Q: What does DFT (r2SCAN) give for Mn3Al10 (P63/mmc)?
A: The bulk modulus is 103 GPa.

Q: What does DFT (r2SCAN) give for Ho3Er3MnBi2 (P-62m)?
A: The bulk modulus is 58 GPa.

Task: estimate the DFT (r2SCAN) result for G-phase Mn$_{6}$Ni$_{16}$Si$_{7}$.
Answer: bulk modulus 180 GPa

Task: estimate the DFT (r2SCAN) result for Mg$_{2}$Ti$_{4}$O$_{9}$ (P-3c1, trigonal).
Answer: bulk modulus 199 GPa

Q: What does r2SCAN+rVV10 give for NbNi (R-3m)?
A: The bulk modulus is 215 GPa.

Task: estimate the DFT (r2SCAN) result for Mn2Pd3 (Cmmm).
Answer: bulk modulus 147 GPa

Task: estimate the r2SCAN+rVV10 result for copper selenophosphate (Cu$_{3}$PSe$_{4}$) (I-42m, tetragonal).
Answer: bulk modulus 76 GPa

Q: What does r2SCAN+rVV10 give for Cu$_{2}$MgSiS$_{4}$ (I-42m, tetragonal)?
A: The bulk modulus is 84 GPa.

Q: What does DFT (PBEsol) give for MoCoB (Pnma, orthorhombic)?
A: The bulk modulus is 333 GPa.

Q: What does r2SCAN+rVV10 give for K2HgGeS4 (I-42m)?
A: The bulk modulus is 31 GPa.

Task: estimate the DFT (r2SCAN) result for Pd$_{2}$InSe$_{3}$ (P-3m1, trigonal).
Answer: bulk modulus 56 GPa

Q: What does DFT (r2SCAN) give for ScPtSi (Pnma)?
A: The bulk modulus is 161 GPa.

Task: estimate the DFT (r2SCAN) result for Ag$_{2}$SiSe$_{3}$ (P2$_{1}$/c, monoclinic).
Answer: bulk modulus 36 GPa

Task: estimate the DFT (r2SCAN) result for Th$_{2}$NiSi$_{3}$ (Fmmm, orthorhombic).
Answer: bulk modulus 131 GPa

Q: What does DFT (r2SCAN) give for Ta2SeS2 (P21/m)?
A: The bulk modulus is 88 GPa.

Task: estimate the DFT (r2SCAN) result for Mg$_{2}$Sc$_{3}$CrS$_{8}$ (R-3m, rhombohedral).
Answer: bulk modulus 77 GPa

Task: estimate the DFT (r2SCAN) result for KNaLaNbO5 (P4/nmm).
Answer: bulk modulus 79 GPa

Q: What does DFT (r2SCAN) give for NaCl-type tin arsenide?
A: The bulk modulus is 72 GPa.

Q: What does DFT (r2SCAN) give for YGeSi (Cmcm, orthorhombic)?
A: The bulk modulus is 83 GPa.

Q: What does DFT (r2SCAN) give for AgPbSbS3 (P21/c)?
A: The bulk modulus is 32 GPa.

Task: estimate the DFT (r2SCAN) result for Sr$_{2}$Mg$_{3}$Al (P6$_{3}$/mmc, hexagonal).
Answer: bulk modulus 31 GPa

Task: estimate the r2SCAN+U+rVV10 result for CuMnVO$_{4}$ (Cmcm, orthorhombic).
Answer: bulk modulus 128 GPa

Q: What does DFT (r2SCAN) give for Ag$_{8}$Se (I4/mmm, tetragonal)?
A: The bulk modulus is 95 GPa.

Q: What does r2SCAN+rVV10 give for Cu$_{15}$Mg$_{8}$Ge$_{8}$TaTe$_{32}$ (I-4, tetragonal)?
A: The bulk modulus is 51 GPa.